Simulation summary

| crystal | theory | Gibbs energy of GB segregation [eV] | segregation energy at the most favorable site [eV] | lattice volume expansion per solute atom [Å³] |
|---|---|---|---|---|
| solid solution of tungsten in copper at a temperature of 400 K | DFT (r2SCAN) | -0.379 | -0.516 | 5.811 |
| solid solution of rhenium in nickel at a temperature of 450 K | DFT (r2SCAN) | -0.077 | -0.128 | 4.384 |
| Na in Al at 400 K | DFT (r2SCAN) | -0.861 | -0.920 | 9.486 |
| solid solution of copper in cobalt at a temperature of 650 K | DFT (r2SCAN) | -0.177 | -0.308 | 0.328 |
| C in Ag at 750 K | DFT (r2SCAN) | -0.161 | -0.491 | 10.594 |
| solid solution of lead in iridium at a temperature of 750 K | DFT (r2SCAN) | -1.292 | -1.812 | 7.484 |
| Na in hcp Co at 600 K | DFT (r2SCAN) | -0.733 | -0.807 | 6.952 |
| solid solution of gold in palladium at a temperature of 800 K | DFT (r2SCAN) | -0.109 | -0.222 | 2.551 |